DFT results

Task: estimate the r2SCAN+rVV10 result for Cu5S4 in I-42m.
Answer: density 5.10 g/cm³, energy above competing phases 8 meV/atom, cohesive energy 3.93 eV/atom and states at Fermi level 0.63 per eV per atom

Task: estimate the DD-r2SCANH with spin-orbit coupling result for orthorhombic CaGa2B2O7 in Cmcm, no. 63.
Answer: excess of the least direct gap over the band gap by DD-r2SCANH 0.00 eV

Q: What does DFT (r2SCAN) give for rhombohedral Mg2GaSbO6 in R3, no. 146?
A: The volume is 10.5 Å³ per atom.

Q: What does DFT (r2SCAN) give for tetragonal SrAuGa6 in P4/mmm, no. 123?
A: The net magnetic moment is 0.00 μB per atom.

Task: estimate the DFT (r2SCAN) result for monoclinic Ca8Y7Bi8GaSe32 in Cm, no. 8.
Answer: bulk modulus 39 GPa

Q: What does DFT-PBEsol give for the (001) surface of MnP-type PdGe in Pnma?
A: The work function is 4.54 eV.

Q: What does DFT (r2SCAN) give for hexagonal TbPdTl in P-62m, no. 189?
A: The density is 11.72 g/cm³, the energy above competing phases is -23 meV/atom and the states at Fermi level is 0.77 per eV per atom.

Q: What does r2SCAN+rVV10 give for tetragonal Eu2MgZn in P4/mmm, no. 123?
A: The elongation of the equilibrium shape is 1, the flatness of the equilibrium shape is 1.07, the share of the equilibrium shape on its main form of face is 29 %, the mean surface energy of the equilibrium shape is 0.875 J/m², the formation energy of a 5 nm particle is -0.012 eV per atom and the sphericity of the equilibrium shape is 0.96.

Task: estimate the r2SCAN, against HSE06's band edges result for interstitial N in CdZnGe2P4 in I-4.
Answer: defect's donor level, below the conduction-band bottom 1.15 eV, defect's acceptor level, above the valence-band top 0.98 eV and defect's deepest level, from the nearer band edge 0.86 eV

Task: estimate the r2SCAN+rVV10 result for trigonal Co2PdTe6 in P-31m, no. 162.
Answer: exfoliation energy 38.7 meV/Å²

Task: estimate the DFT (r2SCAN) result for orthorhombic La4Ge7 in C2221, no. 20.
Answer: density 6.51 g/cm³, energy above competing phases 3 meV/atom, cohesive energy 4.73 eV/atom and states at Fermi level 0.39 per eV per atom

Task: estimate the r2SCAN+rVV10 result for the neutral Al vacancy (V_Al) in tetragonal Al2GeTe in I-42d, no. 122 (aluminum-rich environment).
Answer: formation energy 2.44 eV

Q: What does r2SCAN+rVV10 give for monoclinic In2Te3 in Cc, no. 9?
A: The calculated band gap is 0.93 eV.
In the lab, In2Te3 (α, F-43m) shows a band gap of 1.1 eV (298 K).

Q: What does r2SCAN+rVV10 give for Ba2Cu2HfS5 in C2/m?
A: The volume is 21.8 Å³ per atom.

Q: What does DFT (r2SCAN) give for hexagonal V3AlC2 in P63/mmc, no. 194?
A: The share of the equilibrium shape on {0001} is 20.7 %.

Task: estimate the the study of a defect (r2SCAN+rVV10, against HSE06's band edges) result for Si at the Bi position (Si_Bi) in monoclinic BiInS3 in P21/m, no. 11.
Answer: defect's formation energy in mid-gap, under the growth that favours it 0.65 eV